{"formula": "P63/mmc NbSe2(0001) on P-6m2 InSe(0001)", "xc": "r²SCAN+rVV10", "remark": "this method failed a lab check: work of separation", "interface separation energy [J/m2]": 0.274}
{"formula": "P6̄m2 LiPd(101̄0)/Ibam Ba₂ZnAs₂(010), lattice match 3", "xc": "r²SCAN+rVV10", "shortest interatomic distance across the interface [angstrom]": 2.56, "interface dipole [eV]": 2.34}
{"formula": "I4/mmm TiGa₃(001)/Aem2 Bi₂TeO₅(100)", "xc": "r²SCAN+rVV10", "remark": "this method failed a lab check: work of separation", "interface separation energy [J/m2]": 1.28}
{"formula": "P6₃/mmc Sm(0001)/P6₃/mmc MoSe₂(0001)", "xc": "r²SCAN+rVV10", "remark": "this method failed a lab check: work of separation", "interface separation energy [J/m2]": 1.42}